| formula | space group | functional | result |
|---|---|---|---|
| C14H12CuN4O4 | C2/c | r2SCAN+rVV10 | electron mass (along a) 13 m_e |
| RbScVCl6 | P-31c | r2SCAN+U+rVV10 | electron mass (in the ab plane) 21 m_e |
| C10H16B2N2O2 | C2/c | r2SCAN+rVV10 | electron mass (along b) 2.2 m_e; electron mass (along c) 2.7 m_e |
| C13H16N2O3Pd | P-1 | r2SCAN+rVV10 | electron mass (at 6° from a) 2.9 m_e; electron mass (at 9° from [111]) 13 m_e; electron mass (at 21° from [01−1]) 22 m_e |
| TbHP4O12 | P2_1/c | r2SCAN meta-GGA | electron mass (at 6° from c) 0.58 m_e; electron mass (across that direction) 0.55 m_e |
| SrSn3Te4 | Cmmm | r2SCAN+rVV10 | electron mass (along a) 0.12 m_e; electron mass (along c) 0.14 m_e; electron mass (along b) 0.27 m_e |
| AgIrF5 | C2/c | r2SCAN meta-GGA | electron mass (at 10° from the normal to the bc plane) 49 m_e |
| Cs2PbBr3F | Immm | r2SCAN+rVV10 | electron mass (along b) 0.10 m_e; electron mass (along a) 2.3 m_e; electron mass (along c) 40 m_e |
| AgCuNiF6 | P-31c | r2SCAN+U | electron mass (in the ab plane) 4.6 m_e |
| Sr2CaOsO6 | P21/c | r2SCAN meta-GGA | electron mass (at 4° from c) 3.6 m_e; electron mass (along b) 5.1 m_e; electron mass (at 4° from the normal to the bc plane) 17 m_e |
| PdN2O2 | R-3m | r2SCAN+rVV10 | electron mass (in the ab plane) 2.1 m_e; electron mass (along c) 11 m_e |
| BiSbTe2S | R3m | r2SCAN+rVV10 | electron mass (in the ab plane) 0.11 m_e; electron mass (along c) 0.20 m_e |
| Rb2OsBrCl6 | P-1 | r2SCAN+rVV10 | electron mass (at 9° from [1−10]) 7.0 m_e; electron mass (at 13° from the normal to the ab plane) 31 m_e |
| RbLiTiCl6 | P312 | r2SCAN+rVV10 | electron mass (in the ab plane) 8.1 m_e; electron mass (along c) 30 m_e |
| TlCaNdCl6 | P-31c | r2SCAN+rVV10 | electron mass (in the ab plane) 2.6 m_e; electron mass (along c) 2.4 m_e |
| CsSrVI6 | C2 | r2SCAN+U+rVV10 | electron mass (along a) 3.8 m_e; electron mass (along b) 13 m_e |